Computed values

BiSiTe3 (space group R-3) by HSE06+D3 -> net magnetic moment μ 0.00 μB/atom
CaPd₆CdC (space group P4mm, #99) by r²SCAN -> atomic volume 15.5 A^3/atom